{"compound": "antiperovskite La3InN", "space_group": "Pm-3m", "system": "(111) surface, ending in half a plane of N over La3In", "method": "r²SCAN+rVV10", "WF [eV]": 3.3}
{"compound": "(10-10)-oriented IrSc6Te2 surface", "space_group": "P-62m, no. 189", "system": "terminated by Sc over Te", "method": "r²SCAN", "WF [eV]": 3.2}
{"compound": "(01-1)-oriented AgV2P4O14 surface", "space_group": "P-1, no. 2", "system": "terminated by O over P and O", "method": "r²SCAN", "WF [eV]": 8.0}
{"compound": "Sc2ZrO", "space_group": "P63/mmc", "system": "(10-11) surface, ending in Sc over O", "method": "r²SCAN", "WF [eV]": 3.5}
{"compound": "(001)-oriented SnPtSm surface", "space_group": "Pnma, no. 62", "system": "terminated by Sm over PtSn", "method": "r²SCAN", "WF [eV]": 3.1}
{"compound": "Nd2Ni2Al", "space_group": "Immm", "system": "(101) surface, ending in half a plane of Al over Nd", "method": "r²SCAN", "WF [eV]": 3.0}
{"compound": "LaMnCuGe2", "space_group": "I-4m2", "system": "(101) surface, ending in Mn over Ge", "method": "r²SCAN", "WF [eV]": 4.0}
{"compound": "TiAu2", "space_group": "I4/mmm", "system": "(110) surface, ending in TiAu2 over TiAu2", "method": "r²SCAN", "WF [eV]": 4.8}
{"compound": "(101)-oriented Pd2EuSi2 surface", "space_group": "I4/mmm, no. 139", "system": "terminated by a half layer of Eu over Pd", "method": "r²SCAN", "WF [eV]": 2.6}
{"compound": "niobium tetratelluride (NbTe4)", "space_group": "P4/ncc, no. 130", "system": "(110) surface plane, terminated by 2 Te over Te", "method": "r²SCAN+rVV10", "WF [eV]": 4.7}
{"compound": "(110)-oriented GaZr4Si surface", "space_group": "I422, no. 97", "system": "terminated by Zr over GaSi", "method": "r²SCAN", "WF [eV]": 3.2}
{"compound": "(100)-oriented InPd2Y2 surface", "space_group": "P4/mbm, no. 127", "system": "terminated by a half layer of In over Pd", "method": "r²SCAN", "WF [eV]": 3.9}